At the r2SCAN+rVV10 level, PuK2I4Cl2 in C2/m, monoclinic shows a nearest neighbours (Pu–Cl) of 2.58 Å, a nearest neighbours (Pu–I) of 2.99 Å and a nearest neighbours (K–Cl) of 3.15 Å.

According to r2SCAN+rVV10 shifted to the HSE06 gap, LuTlSe2 in R-3m, rhombohedral has a refractive index at long wavelengths of 2.77, an electronic permittivity of 7.70, a refractive index at 589 nm of 3.03, a birefringence at long wavelengths of 0.126, a birefringence at 589 nm of 0.165 and an onset of direct absorption at 1 per μm of 2.99 eV.